First-principles data

compound & functional & shortest bond from adsorbate Ir to surface Ir [angstrom] & minimum bond length from adsorbed-species carbon to surface iridium [angstrom] & d(Ir–C) in the adsorbate [angstrom] & d_max(C-C) within the adsorbate [angstrom] \\
\hline
Ir(CH₂CHCH₂)₂/Ir(100) & rev-vdW-DF2 & 2.50 & 2.13 & 2.11 & 1.49 \\